First-principles data

DFT-HSE06 run on Ba2MnTe3 (space group Pnma) finished: calculated VBM–CBM gap = 2.09 eV